Calculated properties

According to hybrid DFT (HSE06), a (10-12) slab of Zn₂CaAs₂ (No. 164) (As-terminated, with Zn beneath, from the bulk band edges) has an ionization potential (IP) of 4.62 eV.

At the r2SCAN+rVV10 level, MoTaS₄ (No. 8) shows a convex hull distance ΔE_hull of 9 meV atom⁻¹, a cohesive energy of 5.53 eV/atom, a crystallographic density D_x of 5.99 g/cm^3 and a formation energy per atom including spin-orbit coupling of -1.089 eV/atom.

At the DFT (r2SCAN) level, a (001) slab of PtLaSr₂ (No. 129) (Sr-terminated, with Sr and Pt beneath) shows a perpendicular relaxation of the outermost strontium atoms away from the slab's central plane of -0.11 Å.

According to r2SCAN+rVV10 with HSE06 band edges, O on Se's site in beta-InSe (P63/mmc) (in the growth that favours it most) has a defect formation energy at mid-gap of 0.86 eV.

According to hybrid DFT (HSE06), a (11-20) slab of rubidium nickel tribromide (No. 194) (terminated by half a plane of RbNiBr, with Br beneath, from the bulk band edges) has an ionization potential (IP) of 6.46 eV.

At the DFT (r2SCAN) level, a (0001) slab of palladium(II) metaarsenate (No. 162) (terminated by half a plane of Pd, with 3 O beneath, from the bulk band edges) shows an EA of 4.13 eV.

At the r2SCAN with HSE06 band edges level, the Mn_Sc defect in SrSc₂Se₄O₁₂ (No. 2) (atomic position 1e: 0.5, 0.5, 0) (remark: further charges may be stable) shows a zero-phonon line (ZPL) for hole capture at q = -1 of 2.84 eV, a structural relaxation energy after a defect of charge -1 captures a hole of 1.39 eV, an avg. phonon energy (h⁺ capture at q = -1) of 60 meV, a lower limit on the Huang–Rhys factor for hole capture by a center of charge -1 of 23.0, a classical energy barrier for hole capture by multiphonon emission at charge -1 of 0.37 eV and an emission maximum assuming radiative hole capture by a center of charge -1 of 1.44 eV.

According to DFT (r2SCAN), a (100) slab of Pt₂PdY (No. 123) (terminated by half a plane of PdPt, with YPt beneath) has a mean of the two principal surface stresses (tension positive) of 0.6 N/m.